compound, space group, case, theory, remark, electron band mass [m_0], expt.
Nb₂O₅, "Pmm2, No. 25", +1% biaxial strain in the (010) plane, DFT (PBEsol), -, 0.58, unstrained Nb2O5 (phase not stated): electron mass = 3 m_e (density-of-states)
CsNaF₂, "R3̄m, No. 166", +1.5% biaxial strain in the (0001) plane, revPBE, -, 0.47, -
Li₄SiGeO₆, "Cm, No. 8", +2.4% uniaxial strain along [001], GLLB-SC, doubtful: the differences between the cells may be largely numerical noise or rounding, 0.66, -
GeSi₃, "Pmn2₁, No. 31", -, DFT (PBE), doubtful, 0.28, -
4H-Si, P63/mmc, +3% biaxial strain in the (11-20) plane, GFN1-xTB (tight binding), -, 0.39, unstrained Si (phase not stated): electron mass = 0.19 m_e (lowest value of the anisotropic mass)
GaInO₃, "R3c, No. 161", -1.5% biaxial strain in the (0001) plane, DFT (PBE), -, 0.18, -
HfTiSi2N4O2, P1, -, DFT (PBE), -, 1.86, -
Al₃PAs₂, "Imm2, No. 44", -, DFT-LDA, doubtful, 0.31, -